an extra Ag atom in amorphous Al3O3N, charge +1, Fermi level at mid-gap, mean over cells' lowest sites | HSE06 on r²SCAN geometries (remark: not checked against measurements; a learned potential made the glass) | solution energy relative to an isolated Ag atom -0.84 eV
additional titanium atom in the amorphous Si3N4 matrix, charge state q = 0, lowest-energy site per supercell, averaged over supercells | DD-PBE0 on r²SCAN geometries (remark: not checked against measurements; a learned potential made the glass; the guest binds to a flaw of the glass in some cells; the glass settled further in some cells) | solution energy relative to an isolated Ti atom -4.51 eV
MoC [P-6m2, #187], point defect Fe_C | DFT (r2SCAN) (remark: not checked against measurements) | heat of solution of iron (references: bulk Fe, diamond-phase carbon) 4.98 eV
single interstitial Ni atom in a-SiBCN:H with 8% H, charge state -1, EF at midgap, averaged over the lowest-energy site of each cell | r²SCAN+rVV10 on r²SCAN geometries (remark: not checked against measurements; the glass is a bond-switching model; the guest binds to a flaw of the glass in some cells; the glass settled further in some cells) | heat of solution relative to bulk Ni 0.96 eV | solution energy relative to an isolated Ni atom -3.89 eV